formula  space group  case  functional  result
Ba3O2(O2)  P63mc  (11-20) surface  DFT (r2SCAN)  surface energy 0.48 J/m²
AlGe$_2$Se  R$\bar{3}$m, No. 166  -  r²SCAN+rVV10  net magnetic moment 0.00 μB per atom